DFT results

When Ba$_2$SrTi$_3$O$_9$ [#8] is calculated with MACE-MPA-0+D3(BJ) (machine-learned potential), the bulk modulus B$_0$ is 127 GPa.

We ran DFT (r2SCAN) on Zr2CN [P4/mmm] and found that its bulk modulus B$_0$ is 249 GPa.

When SnSiO$_4$ [#113] is calculated with rigid-ion Morse (force field), the bulk modulus B$_0$ is 250 GPa.

When CsAgF$_2$ [#123] is calculated with DFT (PBE), the bulk modulus B$_0$ is 30 GPa.

When Ca3Zn2O5 [R-3m] is calculated with MACE-MPA-0 (machine-learned potential), the bulk modulus B$_0$ is 128 GPa.

When Cs$_2$Ge$_2$Cl$_3$Br$_3$ [#8] is calculated with DFT (PBEsol), the bulk modulus B$_0$ is 16 GPa.

When HfCu$_2$Al [#99] is calculated with DFT (PBE), the bulk modulus B$_0$ is 124 GPa.

We ran MACE-MPA-0 (machine-learned potential) on Rb4CoAuC4 [P-3m1] and found that its bulk modulus B$_0$ is 30 GPa.

We ran SevenNet-l3i5 (machine-learned potential) on In$_2$Ga$_3$AlSb$_6$ [#156] and found that its bulk modulus B$_0$ is 32 GPa.

We ran PET-OMAD-S (machine-learned potential) on SiC7 [P-43m] and found that its bulk modulus B$_0$ is 336 GPa.

We ran DFT (LDA) on diamond cubic tin and found that its bulk modulus B$_0$ is 46 GPa. In the lab, it shows a bulk modulus of 42.5 GPa (semiconducting form).

We ran DFT (PBEsol) on Li$_2$RuAl [#216] and found that its bulk modulus B$_0$ is 90 GPa.

When NiCuAl [#156] is calculated with EAM (force field) (remark: doubtful: it relaxed to a cell whose proportions differ from the given one's by over 8%), the bulk modulus B$_0$ is 67 GPa.

When MoAg [#187] is calculated with SevenNet-l3i5 (machine-learned potential), the bulk modulus B$_0$ is 173 GPa.

When CuAlW$_2$O$_8$ [#3] is calculated with MACE-MPA-0 (machine-learned potential), the bulk modulus B$_0$ is 155 GPa.

We ran PET-MAD-S 1.6+D3(BJ) (machine-learned potential) on zinc-blende aluminum antimonide (using the GaSb cell parameters) and found that its bulk modulus B$_0$ is 57 GPa. Experimentally, unstrained AlSb (zincblende, F-43m) has a bulk modulus of 58 GPa.